Simulation summary

1. silicon carbide in No. 216, stretched equally in all directions within (110), thickness unconstrained: DFT-r2SCAN normal stress σ along the in-plane [001] direction at the highest point of the stress-strain curve (σ > 0 in tension) 48.6 GPa, in-plane normal stress σ ⊥ [001] at σ_max (+ for tension) 44.4 GPa, d_min(Si–C) at peak stress (neighbor pairs of the unstrained lattice) 1.94 angstrom, max. Si-C interatomic distance at max. stress (zero-strain neighbor list) 2.27 angstrom